DFT results

formula	space group	theory	result
CoPO4	Pna21	r2SCAN+U	K/μ 1.11; compressional wave velocity 3.41 km/s; S-wave velocity VS 2.18 km/s; average elastic wave velocity vm 2.40 km/s; characteristic Debye temperature Θ 292 K; glass limit of κ_lat 0.72 W m⁻¹ K⁻¹
C14H14N2O2S	P-1	r2SCAN+rVV10	calculated VBM–CBM gap 2.68 eV
Ba2CrNbO6	P63/mmc	r2SCAN+U	DOS effective mass md* of the conduction band 3.6 m₀; Nc at 300 K 1.7e+20 cm^-3; energy difference from the first conduction band to the next with the same spin 0.00 eV; mh 7.3 m₀; effective hole mass for density of states calculations 14 m₀; Nv at 300 K 1.3e+21 cm^-3
RbCaInCl6	P-31c	r2SCAN+rVV10 shifted to the HSE06 gap	n(E ⊥ c) at 589 nm 1.67; refractive index along the c axis at 589 nm 1.65
Na2MgCrH6	P4/mmm	r2SCAN meta-GGA	asymmetry parameter η of the Cr EFG tensor 0.00; Cr NQCC (absolute value) 2.04 MHz; highest NQR transition frequency for Cr 1.02 MHz
ZrFeAs	Pnma	r2SCAN meta-GGA	4d-projected electron count per Zr site in the occupied bands 3.3; EF-referenced center of mass of the occupied Zr 4d partial DOS -2.78 eV; 3d-projected electron count per Fe site in the occupied bands 6.7; EF-referenced center of mass of the occupied Fe 3d partial DOS -2.88 eV; 4s-projected electron count per As site in the occupied bands 1.5; EF-referenced center of mass of the occupied As 4s partial DOS -12.63 eV
AcPaPt2Ge2	P-3m1	r2SCAN meta-GGA	density of states at the Fermi energy 0.13 per eV per atom
LuCoSn	Pnma	r2SCAN meta-GGA	relative change in magnetic moment per unit volumetric strain, (dM/M)/(dV/V) 1.63; bulk modulus −V(∂P/∂V) 79.7 GPa